DFT results

At the DFT-PBEsol level, intermetallic Rh2Pt3Cu2 in #160 shows a formation energy of 0.0 eV per atom.

According to GAM, intermetallic SrAg3Ga in #107 has a formation energy of 0.0 eV per atom.

According to rMS-RPBEl, CaCuAs in P-62m has a formation energy of -0.7 eV per atom.

According to DFT-r2SCAN, PbTa5C3Ge3 in #156 has a formation energy of 0.2 eV per atom.

According to r²SCAN+SOC, Al5GaAs5Se in P1 (remark: doubtful: it includes the strain energy of another functional's geometry) has a formation energy of -0.3 eV per atom.

According to r²SCAN+D3(BJ), GaAsO3 in #160 has a formation energy of -1.6 eV per atom.

At the OFR2 level, intermetallic TiCrIr6 in #187 shows a formation energy of -0.5 eV per atom.

At the WC level, Cd3HgS2Te2 in Pmm2 (remark: doubtful: it includes the strain energy of another functional's geometry) shows a formation energy of -0.4 eV per atom.

According to PET-OMAD-S (machine-learned potential), intermetallic Rh7Ag in #225 has a formation energy of 0.1 eV per atom.

According to DFT-HSE06, KLiMnCl6 (potassium lithium manganese chloride) in #149 has a formation energy of -1.4 eV per atom.

According to MS1, intermetallic Ir2Co3Rh in #25 (remark: doubtful: it includes the strain energy of another functional's geometry) has a formation energy of 0.0 eV per atom.

At the DFT-PBEsol level, RuNiSi (ruthenium nickel silicide) in #129 shows a formation energy of -0.4 eV per atom.